{"compound": "monoclinic F8Ge2Sn", "space_group": "C2/m, No. 12", "method": "r2SCAN+rVV10", "mean F NN distance [Å]": 1.956}